Computed values

compound  space group  case  method  remark  top optical phonon [cm⁻¹]
Sn2Pb3Si3  Cmm2, No. 35  +0.5% (001) biaxial strain  PET-MAD-S 1.6 (machine-learned potential)  without LO-TO splitting  392